Computed values

We ran LAK on YHOS (space group P2_1/m) (remark: doubtful: it includes the strain energy of another functional's geometry) and found that its ΔE_f is -2.3 eV atom⁻¹.
When Cd2HfTiO6 (space group R3) is calculated with MACE-MPA-0 (machine-learned potential), the G_Hill is 40.84 GPa, the Hill Young's modulus E_H is 111.3 GPa, the maximum zone-centre vibrational frequency of the computational cell is 634.6 1/cm, the polycrystalline Poisson's ratio ν (Hill average) is 0.363, the longitudinal sound speed in the polycrystalline material is 5.197 km s⁻¹ and the transverse elastic wave velocity in the polycrystal is 2.409 km s⁻¹.
When NaTaN2 (space group I-42d) is calculated with PET-MAD-S 1.6 (machine-learned potential), the G_Hill is 32.56 GPa, the Hill Young's modulus E_H is 83.10 GPa, the elastic tensor component C11 is 110.1 GPa, the elastic tensor component C12 is 29.77 GPa, the elastic tensor component C13 is 51.44 GPa and the elastic tensor component C33 is 73.68 GPa.
We ran SevenNet-l3i5 (machine-learned potential) on V4SnC2Se (space group P-6m2) and found that its ΔE_f is -0.5 eV atom⁻¹.
When the D019 MoIr3 (0001) surface (8.7 Å thin film) is calculated with mBEEF (remark: doubtful: it includes the strain energy of another functional's geometry), the specific surface energy is 2.8 J m⁻².
When a (110) surface slab of TiRuRhZn (~8 Å thick, outermost Rh replaced by Ir) is calculated with HSE06, the E_vac − E_F is 4.6 eV.
When the InNiSb (110) surface (space group F-43m) (8.7 Å thin film) is calculated with HSE06, the E_vac − E_F is 4.4 eV.
We ran PBEsol on Be8Hf3Zr (space group Fmmm) and found that its ΔE_f is -0.2 eV atom⁻¹.